an adsorbed H atom on Ir(211) in the presence of preadsorbed ethylcyclopentadienyl (2.2 nm⁻²) (cell cross-section 1.82 nm^2) was studied in rev-vdW-DF2 (remark: this method missed its lab check on clean surfaces; the clean surface's cell may differ in width), where its weakening of adsorption relative to the clean surface (positive if weaker) equals 0.14 eV.
Ti(N(CH3)2)2Cl2 adsorbed on Al-terminated Al3Ti(110) precovered with 8.6 Cl per nm² (cell cross-section 1.4 nm^2) was studied in r2SCAN+rVV10//rev-vdW-DF2 (remark: the same calculation in rev-vdW-DF2 missed its lab check on clean surfaces; the surface itself rearranges; may include a further rebuilding of the surface; the layer is metastable; it binds differently on the clean surface), where its weakening of adsorption relative to the clean surface (positive if weaker) equals 1.62 eV.
Ni(CO)$_4$ on the Al-precovered (12.8 atoms nm⁻²), Al/Ni-terminated NiAl(110) surface (cell cross-section 0.94 nm^2) was studied in rev-vdW-DF2 (remark: this method missed its lab check on clean surfaces; the surface itself rearranges; an adsorbed state may be short-lived; the clean surface was searched harder than the layer), where its weakening of adsorption relative to the clean surface (positive if weaker) equals 0.92 eV.
MoO2Br2 adsorbed on Si-terminated Mo3Si(110) precovered with 14.8 H per nm² (1.35 nm² cell) was studied in RPBE//rev-vdW-DF2 (remark: the same calculation in rev-vdW-DF2 missed its lab check on clean surfaces; the layer rearranges into a higher form than its reference, and a lower one may exist; it may split as it lands), where its weakening of adsorption relative to the clean surface (positive if weaker) equals 0.36 eV.
Within rev-vdW-DF2, atomic Cl adsorbed on Si-terminated CoSi2(111) precovered with 0.7 iPr-dad per nm² (1.49 nm² cell, iPr-dad: 1,4-diisopropyl-1,4-diazabutadiene) (remark: this method missed its lab check on clean surfaces; the clean surface's cell may differ in width) is found to have a weakening of adsorption relative to the clean surface (positive if weaker) of -0.07 eV.
SiH$_2$I$_2$* on Si-precovered Ni-terminated δ-Ni$_2$Si(100) (cell axes ordered b < a < c, 13.4 Si per nm²) (cell cross-section 1.05 nm^2) was studied in optB88-vdW//rev-vdW-DF2 (remark: the same calculation in rev-vdW-DF2 missed its lab check on clean surfaces; an adsorbate has partly split; an adsorbed state may be short-lived; it may split as it lands; it binds differently on the clean surface), where its weakening of adsorption relative to the clean surface (positive if weaker) equals 1.79 eV.
adsorbed MoCl$_5$ on tetragonal MoSi$_2$(112) (Si termination, 6.5 Cl/nm² preadsorbed) (cell cross-section 1.24 nm^2) was studied in optB88-vdW//rev-vdW-DF2 (remark: the same calculation in rev-vdW-DF2 missed its lab check on clean surfaces; the surface itself rearranges; the layer rearranges into a higher form than its reference, and a lower one may exist; an adsorbed state may be short-lived; may include a further rebuilding of the surface; it binds differently on the clean surface), where its weakening of adsorption relative to the clean surface (positive if weaker) equals 2.09 eV.
Ru(acac)2(CO)2 adsorbed on Ru(10-15) precovered with 10.6 B per nm² (1.69 nm² cell, acac: acetylacetonate) was studied in RPBE//rev-vdW-DF2 (remark: the same calculation in rev-vdW-DF2 missed its lab check on clean surfaces; the surface itself rearranges; an adsorbed state may be short-lived; the search may have missed a lower arrangement of the layer; the clean surface was searched harder than the layer; it binds differently on the clean surface), where its weakening of adsorption relative to the clean surface (positive if weaker) equals 0.30 eV.
Within rev-vdW-DF2, SiH$_3$CH$_3$ adsorbed on a Co/Si-terminated CoSi(100) slab already carrying 1.3 iPr-amd per nm² (1.56 nm² cell, iPr-amd: N,N'-diisopropylacetamidinate) (remark: this method missed its lab check on clean surfaces; it may split as it lands; the clean surface's cell may differ in width) is found to have a weakening of adsorption relative to the clean surface (positive if weaker) of 0.09 eV.
Within rev-vdW-DF2, Cu(dmap)2 adsorbed on Al-terminated θ-CuAl2(001) precovered with 21.9 Cu per nm² (1.83 nm² cell, dmap: 1-dimethylamino-2-propoxide) (remark: this method missed its lab check on clean surfaces; the surface itself rearranges; a bond is so stretched that an adsorbate may be little more than its pieces; the layer has a lower arrangement that the search missed; the layer is metastable; the clean surface was searched harder than the layer) is found to have a weakening of adsorption relative to the clean surface (positive if weaker) of 0.65 eV.
SiHCl$_3$ adsorbed on Ni/Si-terminated NiSi(111) precovered with 1.9 ethylcyclopentadienyl groups per square nanometre (cell cross-section 1.54 nm^2) was studied in rev-vdW-DF2 (remark: this method missed its lab check on clean surfaces; the clean surface's cell may differ in width), where its weakening of adsorption relative to the clean surface (positive if weaker) equals -0.12 eV.
Within rev-vdW-DF2, AlH3(N(CH3)3) adsorbed on Rh(111) precovered with 2.5 Me-amd per nm² (1.57 nm² cell, Me-amd: N,N'-dimethylacetamidinate) (remark: this method missed its lab check on clean surfaces; it may split as it lands; the clean surface's cell may differ in width) is found to have a weakening of adsorption relative to the clean surface (positive if weaker) of 0.84 eV.
Within r2SCAN+rVV10//rev-vdW-DF2, CH$_3$ adsorbed on Al-terminated RuAl(100) carrying 2.5 preadsorbed C2H5C5H4 per nm² (cell cross-section 1.61 nm^2) (remark: the same calculation in rev-vdW-DF2 missed its lab check on clean surfaces; the layer rearranges into a higher form than its reference, and a lower one may exist; the search may have missed a lower arrangement of the layer; the clean surface's cell may differ in width) is found to have a weakening of adsorption relative to the clean surface (positive if weaker) of 0.43 eV.
Within rev-vdW-DF2, MoO$_2$Cl$_2$ adsorbed on Mo(321) with an Cl precoverage of 7.2 nm⁻² (cell cross-section 1.11 nm^2) (remark: this method missed its lab check on clean surfaces; the layer rearranges into a higher form than its reference, and a lower one may exist; an adsorbed state may be short-lived; it may split as it lands) is found to have a weakening of adsorption relative to the clean surface (positive if weaker) of 2.76 eV.
Within r2SCAN+rVV10//rev-vdW-DF2, Al(CH3)2Cl adsorbed on Al/Rh-terminated RhAl(110) precovered with 7.9 CH3 per nm² (1.01 nm² cell) (remark: the same calculation in rev-vdW-DF2 missed its lab check on clean surfaces; it binds differently on the clean surface) is found to have a weakening of adsorption relative to the clean surface (positive if weaker) of 1.13 eV.
the AlCl3/Al3Sc(111) adsorption system (Al/Sc-terminated, 4.3 N(CH3)2/nm² preadsorbed) (1.16 nm² cell) was studied in RPBE//rev-vdW-DF2 (remark: the same calculation in rev-vdW-DF2 missed its lab check on clean surfaces; the layer rearranges into a higher form than its reference, and a lower one may exist; it binds differently on the clean surface), where its weakening of adsorption relative to the clean surface (positive if weaker) equals 1.15 eV.
Within optB88-vdW//rev-vdW-DF2, SiH3CH3 adsorbed on Si-terminated NbSi2(10-12) precovered with 9.1 Cl per nm² (1.53 nm² cell) (remark: the same calculation in rev-vdW-DF2 missed its lab check on clean surfaces; the surface itself rearranges; an adsorbed state may be short-lived; the layer has a lower arrangement that the search missed; the search may have missed a lower arrangement of the layer; may include a further rebuilding of the surface; it binds differently on the clean surface) is found to have a weakening of adsorption relative to the clean surface (positive if weaker) of 0.22 eV.
Within r2SCAN+rVV10//rev-vdW-DF2, SiH2CH3 adsorbed on Si-terminated tetragonal WSi2(112) precovered with 16.9 F per nm² (1.24 nm² cell) (remark: the same calculation in rev-vdW-DF2 missed its lab check on clean surfaces; the surface itself rearranges; the layer rearranges into a lower form than its reference; an adsorbed state may be short-lived; the layer has a lower arrangement that the search missed; may include a further rebuilding of the surface) is found to have a weakening of adsorption relative to the clean surface (positive if weaker) of 1.22 eV.
SiHCl2 adsorbed on Si-terminated IrSi(011) (axes b < a < c) precovered with 2.5 CH2CHCH2 per nm² (cell cross-section 1.57 nm^2) was studied in rev-vdW-DF2 (remark: this method missed its lab check on clean surfaces; an adsorbed state may be short-lived), where its weakening of adsorption relative to the clean surface (positive if weaker) equals 0.47 eV.
Within optB88-vdW//rev-vdW-DF2, SiHI$_2$ adsorbed on the CH$_3$-precovered, Si-terminated C54-TiSi$_2$(111) surface (10.3 CH$_3$/nm²) (cell cross-section 1.36 nm^2) (remark: the same calculation in rev-vdW-DF2 missed its lab check on clean surfaces; the surface itself rearranges; includes a transfer of charge that depends on the cell, and is probably overstated; the layer has a lower arrangement that the search missed; may include a further rebuilding of the surface; it binds differently on the clean surface) is found to have a weakening of adsorption relative to the clean surface (positive if weaker) of 1.43 eV.
SiH$_4$ adsorbed on CsCl-type RuSi(110), Ru/Si termination, O precoverage 13.4 nm⁻² (cell cross-section 0.97 nm^2) was studied in r2SCAN+rVV10//rev-vdW-DF2 (remark: the same calculation in rev-vdW-DF2 missed its lab check on clean surfaces; the surface itself rearranges; the layer rearranges into a lower form than its reference; it may split as it lands; an adsorbed state may be short-lived; may include a further rebuilding of the surface; it binds differently on the clean surface), where its weakening of adsorption relative to the clean surface (positive if weaker) equals 1.49 eV.
Within rev-vdW-DF2, SiCl4 adsorbed on Si-terminated MnP-type RhSi(011) (axes b < a < c) precovered with 20.2 Rh per nm² (1.58 nm² cell) (remark: this method missed its lab check on clean surfaces; it binds differently on the clean surface) is found to have a weakening of adsorption relative to the clean surface (positive if weaker) of -0.39 eV.
Within RPBE//rev-vdW-DF2, Al(CH3)2Cl adsorbed on Al-terminated γ-TiAl(110) precovered with 8.8 CH3 per nm² (cell cross-section 1.37 nm^2) (remark: the same calculation in rev-vdW-DF2 missed its lab check on clean surfaces; the surface itself rearranges; the layer rearranges into a lower form than its reference; an adsorbed state may be short-lived; the layer has a lower arrangement that the search missed; the search may have missed a lower arrangement of the layer; may include a further rebuilding of the surface; the layer is metastable; it binds differently on the clean surface) is found to have a weakening of adsorption relative to the clean surface (positive if weaker) of 2.00 eV.